Computed values

## Tl₂Ga₂S₃Te [#156], P = 1 GPa
rVV10 results
calculated smallest direct gap: 0.234 eV

## Cd-Y-Sn compound CdYSn₂ [#123]
LDA results
lowest optical phonon at the zone centre (negative if imaginary): 84.65 cm⁻¹

## HgZnTe2 [R3m]
PBEsol results
remark: without LO-TO splitting
top optical phonon: 173 cm-1

## In-Sn-Pb compound In₈SnPb [#12], (010) plane strained biaxially by -2.4%, remaining dimensions unchanged
HSE06 results
calculated band gap: 0.00 eV

## zirconium carbide (Zr₂C) [#164]
r2SCAN results
resistivity times mean free path, ρλ (along c): 36.95 10⁻¹⁶ Ω m²

## cesium silver fluoride (Cs₃AgF₄) [#71]
r2SCAN results
static permittivity: 7.3

## La-Au-Cu compound La₂AuCu [#6]
PET-OMat-S (machine-learned potential) results
lowest optical phonon at the zone centre (negative if imaginary): 68.94 cm⁻¹

## potassium indium oxide (KInO₂) [#160]
r2SCAN results
remark: doubtful: two programs disagree under PBEsol
mean lattice thermal conductivity at 300 K: 10.66 W/(m K)
mean lattice thermal conductivity at 300 K with a single isotope of each element: 10.73 W/(m K)

## ZrOTe [#129]
HSE06 results
calculated smallest direct gap: 1.642 eV

## Cs3KRb2Au3Br3 [Cm]
LDA results
remark: doubtful: it includes the strain energy of another functional's geometry
energy of formation: -0.99 eV/atom

## Ba-Ag-Al-Sn compound BaAg₂AlSn [#44]
LDA results
calculated band gap: 0.00 eV

## zirconium gold germanide (ZrAuGe₂) [#129], in the ZrCuGe₂ lattice
PBEsol results
density of states within about 0.2 eV of the Fermi level: 0.388 states/eV per atom